DFT results

WC run on tetragonal CsNaHgTe₂ (#119) finished: c13 = 11.88 GPa, c33 = 25.24 GPa, c44 = 9.53 GPa, Poisson's ratio (Voigt–Reuss–Hill average) = 0.266, polycrystalline longitudinal sound velocity = 2.357 km/s, S-wave velocity of the polycrystalline material = 1.332 km/s
DFT-PBEsol run on Y2RuMg (P4/mmm) finished: c13 = 44.27 GPa, c33 = 52.79 GPa, c44 = 33.36 GPa, Drude ħω_p (rms average over x, y and z) = 3.728 eV, ωp (basal plane) = 3.466 eV, bare c-axis plasma frequency ωp,c = 4.204 eV